DFT results

optB88-vdW//rev-vdW-DF2 predicts that H2 adsorbed on Si-terminated NiSi2(111) precovered with 13.0 Ni per nm² (A = 1.15 nm²) (remark: the same calculation in rev-vdW-DF2 missed its lab check on clean surfaces) has a binding energy to the surface (negative if bound) of -0.43 eV.

r²SCAN+rVV10 predicts that a surface O atom (bonded to H and Zr, and to Sn of the adsorbate; accepting an H bond from O; 0.4 Å above the adsorbate-free surface's top heavy atom) beside intact adsorbed Sn(NMe2)4 on hydroxylated m-ZrO2(-111) slab with 4.5 bridge-bonded OH per nm² of surface (areal coverage of 0.75 per square nanometer) (remark: a bond of the surface opens) has an internuclear distance of the oxygen-hydrogen bond of 0.96 Å, an internuclear distance of the oxygen-zirconium bond of 2.17 Å, a length of the O-Sn bond to the adsorbed species of 2.27 Å and a length of the hydrogen bond accepted from oxygen, measured between H and the acceptor of 2.24 Å.

RPBE on r²SCAN geometries predicts that the recoil ejection of GeCl from the surface of clean Ge(100)-p(2×2) buckled-dimer surface after addition of 6.3 Cl atoms per nm² (GeCl recoiling as a unit along the outward normal, bound to the surface by 3 Ge–Ge bonds, its Ge initially 2.03 Å below the uppermost atom, 1.28 nm² supercell at 0 K) (remark: the same calculation in r2SCAN missed its lab check on differences between elements' cohesive energies) has an unrelaxed removal energy of neutral GeCl (all atoms fixed) of 3.73 eV.

HSE06 hybrid DFT predicts that substitutional Li on the Al site complexed with substitutional Hf on the Al site in wurtzite AlN [P6_3mc, hexagonal] (charge 0, spin 1/2, about C1 symmetry, nucleus: Al with 4 N at 1.87 to 1.89 Å, 1.89 Å from the atom with the most spin, the higher in isotropic coupling's size of 2 such) has a ²⁷Al nuclear quadrupole coupling constant (NQCC) of 3.94 MHz, a quadrupole asymmetry parameter of 0.75, a Voronoi spin population of the atom of -0.002 electrons, a s-orbital spin population in the atom's PAW sphere of -0.003 electrons, a net p-electron spin within the atom's projector augmented-wave sphere of -0.005 electrons and a d-orbital spin population in the atom's PAW sphere of 0.004 electrons.

B3LYP-D4/C-PCM gives the aqueous cleavage of the Ge-Ge bond of Ge(GeH3)(OH)2-GeH3 (a cluster model of germanium) by F⁻ (1 further explicit water, etchant at 1 mol/L, associative path) (remark: this method missed its lab check; with so few waters the barrier may be far off; ωB97M-V's barriers for Ge and SiGe are far above those from measured etch rates) a Gibbs free energy rise ΔG (25 °C, between the two barrier-defining points of ωB97M-V) of 92.4 kJ/mol.

r2SCAN meta-GGA predicts that an In atom (bonded to 5 O; 3.78 Å from the defect) at an O vacancy holding one H (charge +1; as H on metal; the missing O was bonded to 4 In; nearest metals In at 2.0 Å, In at 2.4 Å, In at 2.5 Å, In at 2.7 Å and Zn at 3.1 Å) in amorphous In-Zn-O with In:Zn = 5:1 (remark: such values missed their lab check, which had only other elements; a learned potential made the glass) has a ¹¹⁵In C_Q of -119 MHz and a η (EFG) of 0.37.

r²SCAN-D4//ωB97X-D3(BJ) predicts that the product complex of the gas-phase abstraction Pt(MeCp)(CH3)3 + F → Pt(MeCp)(CH2)(CH3)2 + HF (doublet) (remark: not checked against measurements) has a relative enthalpy ΔH at 298 K (isolated reactants taken as zero) of -200.5 kJ/mol.

r²SCAN+rVV10 predicts that Pd(111) slab, initially bare, with Br surface coverage of 11.4 atoms per square nanometre (cell area 0.79 nm²) (remark: a rebuilt layer, which a real surface needn't reach; its electronic state is in doubt; r2SCAN+rVV10's magnetism here may be an artefact) has an average Bader charge of added Br bonded to 2 Pd, at least one of which lies more than 0.6 Å above it of -0.27 e and a d_avg(Br–Pd) for introduced Br bound to 2 Pd (the highest of them more than 0.6 Å above that Br) of 2.495 Å.